DFT results

According to PET-OMat-S (machine-learned potential), NbIrPb (space group F-43m) has a longitudinal sound velocity v_l (polycrystalline) of 4.258 km s⁻¹, a transverse wave speed c_T in a polycrystalline solid of 2.083 km s⁻¹ and a Debye characteristic temperature from elastic data of 251.8 K.
At the DFT-PBEsol level, Pt10PbSi (space group Pmmm) shows a bulk modulus of 242 GPa.
According to DFT-r2SCAN, RaCrS2 (space group P4/nmm, #129) (no spin) has an average DOS within approximately ±0.4 eV of the Fermi level of 1.438 states/eV per atom and an energy referenced to the state obtained from a ferromagnetic (FM) initial guess of 2342 meV per Cr atom.
According to r2SCAN0, LiAgBi2Se4 (space group P2/m, #10) has a theoretical min. direct gap of 2.237 eV.
At the LAK level, CsGa6 (space group Pm-3m) (remark: doubtful: it includes the strain energy of another functional's geometry) shows a heat of formation of -0.14 eV/atom.
At the MACE-MPA-0 (machine-learned potential) level, Al2Ge2O7 (space group P4_32_12, #96) (remark: without LO-TO splitting) shows a highest Γ-point phonon frequency of 880 cm^-1.
At the DFT-r2SCAN level, Zr3PdSi3 (space group C2/m) (+1.5% biaxial strain in the (001) plane) shows an average DOS within approximately ±0.4 eV of the Fermi level of 0.428 states/eV per atom, an energy relative to the unstrained structure of 6.958 meV atom⁻¹ and an average in-plane stress (σ_xx + σ_yy)/2 (tensile > 0) of 4.210 GPa.
According to DFT-PBEsol, MnCo2Sn (space group Fm-3m) (+1% uniaxial strain along [110]) has a theoretical band gap of 0.00 eV.
According to HSEsol, PtPdZnGa (space group P4mm, #99) has a theoretical band gap of 0.00 eV.
At the GLLB-SC level, ordered GeSe0.25Te0.75 (space group Pmc2_1, #26) (+1.5% biaxial strain in the (001) plane) shows a theoretical min. direct gap of 0.963 eV.
At the DFT-HSE06 level, Cd2ZnC10N4O8H14Cl4 (space group P-1, #2) shows a theoretical min. direct gap of 4.179 eV, a G_H of 7.62 GPa, a Young's modulus (Voigt–Reuss–Hill average) of 19.85 GPa, a VRH Poisson's ratio of 0.303, a longitudinal sound velocity v_l (polycrystalline) of 3.469 km s⁻¹ and a transverse wave speed c_T in a polycrystalline solid of 1.844 km s⁻¹.
According to DFT-HSE06, Ca2In (space group Cmcm, #63) (at 3 GPa) has a theoretical band gap of 0.00 eV.
At the r2SCAN+D3(BJ) level, ordered InSe0.5S0.5 (space group P2_1/m, #11) shows an electron band mass of 0.15 mₑ.
In the lab, RbMnCl3 (phase not stated) shows an ordered moment of 4.2 μB (for Mn, 4.2 K, from (102) magnetic line, neutron diffraction). According to DFT-PBEsol, RbMnCl3 (space group P4/mbm, #127) (spins parallel) has a maximum atom-resolved spin moment of 4.443 μ_B.
According to DFT-HSE06, Pd8InSn2 (space group C2/m) has a heat of formation of -0.64 eV/atom.
According to SevenNet-l3i5+D3(BJ) (machine-learned potential), SrSb4O6Br2 (space group I4/mmm, #139) (+0.75% biaxial strain in the (001) plane) has a mean atomic volume of 17.7 Å^3/atom.